DFT results

tetragonal P42/nmc ZrO2 with Ce substituting 37.5% of the cations, 0 GPa, Zr20Ce12O64 quasirandom supercell, single configuration
functional: r2SCAN+rVV10
mean Born charge of cerium: 5.52 e
mean Born charge of zirconium: 5.64 e
mean Born charge of oxygen: -2.80 e

beta-Si3N4 (space group P63/m), Sb_Si, total magnetization (μB): 1 for q = 0, 0 for q = -1, metastable minimum for q = -1
functional: DD-r2SCAN
remark: one charge is never the lowest (negative U)
charge-state transition level (0/1-) referenced to the VBM: 4.31 eV
charge-state transition level (0/1-) under the CBM: 2.64 eV

Ti(CH3)2Cp2 adsorbed on Si-terminated C49-TiSi2(021) (axes a < c < b)
functional: detailed balance with unit sticking on rev-vdW-DF2
remark: this method missed its lab check on binding energies
log10 k_des(200 °C) in s⁻¹: 5.5
log10 k_des(300 °C) in s⁻¹: 7.7
log10 k_des(400 °C) in s⁻¹: 9.2

H2(a) → 2 H(a), NiAl(110), Al/Ni termination
functional: r2SCAN+rVV10//rev-vdW-DF2
remark: the same calculation in rev-vdW-DF2 missed its lab check; DFT didn't follow the whole path
intrinsic activation energy of the surface step, from the adsorbed reactant: 0.01 eV
transition-state energy referenced to the vapor-phase reactant: -0.03 eV

slab model of the orthorhombic Pbcn ZrO2 (001) surface (free-standing, 8 cation layers), bare slab, Miller indices for a 5.0 × 5.6 × 5.2 Å cell
functional: r2SCAN on r2SCAN+rVV10 geometries
remark: not checked against measurements
E(parent bulk) − E(monoclinic P21/c bulk): 125.9 meV per cation

the gas-phase abstraction SiH3N(CH3)2 + CH3 → SiH2N(CH3)2 + CH4
functional: ωB97M-V//ωB97X-D3(BJ)
remark: this method missed its lab check on activation energies
298 K activation enthalpy for the doublet channel measured from the separated-reactant asymptote: 31.5 kJ mol⁻¹

free-standing monolayer GeS (puckered)
functional: r2SCAN+rVV10
remark: such values missed their lab check
energy of the top of the valence band, referenced to the vacuum level: -5.34 eV

amorphous In-Zn mixed oxide with a molar In-to-Zn ratio of 1:3, Zn atom (bonded to 4 O; 2.08 Å from the defect) at an O vacancy holding one H (charge -1; as H on metal; the missing O was bonded to 1 In and 3 Zn; nearest metals Zn at 1.5 Å, Zn at 2.0 Å, Zn at 2.1 Å, In at 2.1 Å and In at 3.5 Å)
functional: r2SCAN meta-GGA
remark: not checked against measurements; a learned potential made the glass; it may ionize in a larger cell; metals trap two of the electrons, and in HSE06 such forms are almost never as stable as charge +1; without the cell's charged background, about 0.2 eV higher per unit of positive charge; with the core hole its sign may differ
Zn 1s XPS binding energy shift (initial-state approximation) referenced to the mean of all Zn sites in the defect-free film: 0.40 eV
Zn 1s binding energy shift without final-state effects, relative to the same atom in the absence of the defect: 0.25 eV